Calculated properties

free-standing HfO2 slab (parent phase: monoclinic P21/c, orientation: (011), cation layers: 8), 2×1 cell, bare
functional: r2SCAN+rVV10
remark: not checked against measurements
surface energy (mean of both faces): 1.98 J/m2
energy relative to the bulk monoclinic (P21/c) phase: 576.8 meV per cation
magnitude of the difference between its faces' vacuum levels: 0.00 eV

aqueous Ta–O hydrolysis (cluster: TaO(OH)2-OTaO(OH)2, model for: Ta2O5, reagent: H2O, assisting species: NH3), 3 further explicit waters, etchant at 1 mol/L, hydrolysis
functional: PBE0-D3(BJ)/SMD//B3LYP-D4
remark: this method missed its lab check; the change with temperature is unreliable; rough, as its top isn't a saddle; the metal has fewer neighbors than in many solids, so may react far more easily than its film; the metal may hold too few waters; ωB97M-V's barriers on metals are below measured ones; forms with a further bridge, which can be much lower, were left out
log10 of the Eyring rate per bond in s⁻¹ (80 °C, 1 mol/L of etchant): 4.4